First-principles data

Calculations on ZnCu3S4 (P-43m) with r2SCAN yield a N(E) within ~0.2 eV of EF of 0.666 states/eV per atom.
With OFR2, we obtain for NiCu5 (R32, rhombohedral) an average volume per atom of 11 Å3/atom.
Calculations on La3Cu7Pd2 (R-3m, rhombohedral) with PBEsol yield a bulk modulus B of 106 GPa.
Calculations on LaLu2TaO7 (Cmcm, orthorhombic) ((001) in-plane biaxial strain of -0.75%) with r2SCAN0 yield a calculated direct band gap of 6.456 eV and a median energy of optical transitions of 11.93 eV.
With r2SCAN, we obtain for WTiO4 (I41md, tetragonal) a lattice parameter along the a axis of 6.725 angstrom, a lattice parameter c of 5.804 angstrom, a density of 7.481 g/cm3, a nearest-neighbor distance averaged over all atoms of 1.969 angstrom, a distance from titanium to the closest atom in its first coordination shell of 1.969 angstrom and a longest Ti bond length in the first coordination shell of 2.086 angstrom.
Calculations on Fe5CoRh2 (I4/mmm, tetragonal) ((001) in-plane biaxial strain of -0.75%) with HISS yield a N(E) within ~0.2 eV of EF of 0.181 states/eV per atom, a spin polarization around the Fermi energy of -8.53 % and a max. atomic spin moment ms of 3.392 μ_B.
Calculations on NiCo6In (P4/mmm) with r2SCAN yield an average volume per atom of 12 Å3/atom.
With HSE06, we obtain for Ti3TaC3 (Cmcm, orthorhombic) ((010) in-plane biaxial strain of +0.8%) a calculated energy gap of 0.0 eV.